Computed values

Formula  Space group  System  Functional  Result
half-Heusler ZrNiSn  F-43m  pair: Sn Zr  PET-OMATPES, in a cluster expansion on structures that the potential relaxed and DFT didn't  antisite fraction at 1000 K from an MLIP-based cluster expansion 0.0 %; ordering energy ΔE_ord (CE trained on ML potential energies) 454 meV atom⁻¹
CaBe₂As₂  P3̄m1  pair: As Be  PET-MAD, in a cluster expansion on structures that the potential relaxed and DFT didn't  antisite fraction at 1000 K from an MLIP-based cluster expansion 0.0 %